[r2SCAN] BaAgZn (P63/mmc): formation energy = -0.25 eV/atom
[r2SCAN] cubic HfMnRuRh (F-43m): formation energy = -0.63 eV/atom
[r2SCAN] SrNiGa2 (Cmcm): formation energy = -0.49 eV/atom
[r2SCAN] Heusler LuPd2In (Fm-3m): formation energy = -0.89 eV/atom
[r2SCAN] triclinic RaBi2F12 (P1): formation energy = -2.45 eV/atom
[r2SCAN] YScRh (Pnma): formation energy = -0.72 eV/atom
[r2SCAN] Ag5Au7 (C2/m): formation energy = -0.07 eV/atom
[r2SCAN+rVV10] hexagonal Nd3CuGeSe7 (P63): formation energy = -1.55 eV/atom
[r2SCAN] tetragonal Fe6CoGe (P4/mmm): formation energy = -0.07 eV/atom
[r2SCAN] Li3Ho3ZrS8 (R-3m): formation energy = -2.07 eV/atom
[r2SCAN] BaAg2P4 (Fddd): formation energy = -0.46 eV/atom
[r2SCAN] hexagonal ScTiC2 (P63/mmc): formation energy = -0.73 eV/atom
[r2SCAN] monoclinic VCoP (P21/m): formation energy = -0.82 eV/atom
[r2SCAN+rVV10] Gd2I5 (P21/m): formation energy = -1.56 eV/atom
[r2SCAN+rVV10] rhombohedral Y8RhGe3Te4 (R-3m): formation energy = -1.33 eV/atom
[r2SCAN] orthorhombic PbBiO2I (Cmcm): formation energy = -1.22 eV/atom
[r2SCAN+rVV10] SmSI-type HfNCl: formation energy = -2.20 eV/atom
[r2SCAN] SrCa3Pt (Cmmm): formation energy = -0.49 eV/atom
[r2SCAN+rVV10] Gd(NH3)Br3 (P-1): formation energy = -1.29 eV/atom
[r2SCAN+rVV10] NaLi2AsI6 (R3): formation energy = -0.88 eV/atom
[r2SCAN] CrPd6Te2 (I4mm): formation energy = -0.27 eV/atom
[r2SCAN] orthorhombic Pt3Cu3Ga2 (Pmmm): formation energy = -0.42 eV/atom
[r2SCAN] orthorhombic Sc3Ag2Al2 (Cmmm): formation energy = -0.30 eV/atom
[r2SCAN] monoclinic BaCuRuF7 (Cc): formation energy = -2.58 eV/atom
[r2SCAN] HfNiP (P-6m2): formation energy = -1.16 eV/atom
[r2SCAN] orthorhombic V3Co2Pt3 (Pmmm): formation energy = -0.37 eV/atom
[r2SCAN] tetragonal YPtAu2 (I-4m2): formation energy = -0.80 eV/atom
[r2SCAN+rVV10] triclinic CdAlI4 (P-1): formation energy = -0.68 eV/atom
[r2SCAN+rVV10] monoclinic C14H14N2Na2O5 (Pc): formation energy = -0.48 eV/atom
[r2SCAN] AgHgSF (Pmma): formation energy = -0.71 eV/atom
[r2SCAN] tetragonal ScRuPtSn (I-4m2): formation energy = -0.76 eV/atom
[r2SCAN+rVV10] monoclinic CsRbBeCl4 (P21/m): formation energy = -2.16 eV/atom